Calculated properties

Calculations on γ-Ge3N4 (space group Fd-3m) (+1% uniaxial strain along [110]) with PBE (remark: doubtful) yield a directionally averaged hole effective mass (harmonic mean) of 0.789 m₀.
With PBE, we obtain for Al2InN4Y (space group P2/m) a directionally averaged hole effective mass (harmonic mean) of 0.586 m₀.
With r2SCAN+D4, we obtain for ordered In0.6Al0.4P (space group I-4m2) (under biaxial strain of -1% in the (001) plane) a directionally averaged hole effective mass (harmonic mean) of 0.276 m₀.
Calculations on Cd4HfO8Sn (space group P2/m) (under biaxial strain of +1% in the (010) plane) with PBEsol yield a directionally averaged hole effective mass (harmonic mean) of 1.607 m₀.
With PBE, we obtain for Fe2O6PbSn (space group R3) a directionally averaged hole effective mass (harmonic mean) of 1.741 m₀, a G_H of 44.11 GPa, a polycrystalline Young's modulus (Hill) of 117.5 GPa, an elastic constant C11 of 219.5 GPa and an elastic constant C12 of 103.7 GPa.
Calculations on half-Heusler AsCoTi with r2SCAN+rVV10 (remark: doubtful) yield a directionally averaged hole effective mass (harmonic mean) of 0.661 m₀.
With PBE, we obtain for AgCdO4P (space group Cmcm) (under biaxial strain of -1.5% in the (001) plane) (remark: doubtful) a directionally averaged hole effective mass (harmonic mean) of 1.619 m₀.
Calculations on rock-salt MgS (space group Fm-3m) (+2.25% biaxial strain in the (111) plane) with PBE+D3(BJ) yield a directionally averaged hole effective mass (harmonic mean) of 0.491 m₀, an energy relative to the unstrained structure of 9.004 meV per atom and a mean in-plane normal stress in the tension-positive convention of 3.660 GPa.
Calculations on ordered Sc0.75In0.25N (space group R-3m) (+2.4% strain along the [0001] axis, no transverse cell relaxation) with WC yield a directionally averaged hole effective mass (harmonic mean) of 0.404 m₀.
Calculations on Ga8Se7S (space group P3m1) with PBE+D3(BJ) yield a directionally averaged hole effective mass (harmonic mean) of 0.230 m₀.
Calculations on GaAl4BN6 (space group Cm) (at 9 GPa) with PBE yield a directionally averaged hole effective mass (harmonic mean) of 0.838 m₀.
With PBE+D3(BJ), we obtain for defect chalcopyrite zinc indium telluride (at a pressure of 1.5 GPa) a directionally averaged hole effective mass (harmonic mean) of 0.171 m₀.